Calculated properties

B3PW91 predicts that Pb4Te3S (Pm-3m) (remark: doubtful: it includes the strain energy of another functional's geometry) has a mixing enthalpy with respect to Fm3̄m PbS and Fm3̄m PbTe of 62.49 meV per atom.